We ran r2SCAN meta-GGA on ScCo2Ge4 (Pnma) and found that its Sc 3d PDOS at EF (states/eV/Sc atom) is 0.34, its Co 3d PDOS at EF (states/eV/Co atom) is 0.39, its Ge 4s PDOS at EF (states/eV/Ge atom) is 0.026 and its Ge 4p PDOS at EF (states/eV/Ge atom) is 0.14.
When Ti6MnIr5 (Cmmm) is calculated with r2SCAN meta-GGA, the Ti 3d PDOS at EF (states/eV/Ti atom) is 0.93, the Mn 3d PDOS at EF (states/eV/Mn atom) is 0.54 and the Ir 5d PDOS at EF (states/eV/Ir atom) is 0.33.